## Ru(0001): cyclo[CH₂CH₂CH₂CH₂CH₂]* → cyclo[CH₂CH₂CH₂CH₂CH]* + H*
rev-vdW-DF2 results
remark: not checked against measurements
energy of reaction with all species adsorbed separately: -0.22 eV

## the reaction Mo((CH3)3CN)2(CH3NCH2)(N(CH3)2)* → Mo((CH3)3CN)2(N(CH3)2)* + CH3NCH2* on Mo(321)
optB88-vdW//rev-vdW-DF2 results
remark: this method puts whole depositions too far uphill
energy of reaction with all species adsorbed separately: -1.39 eV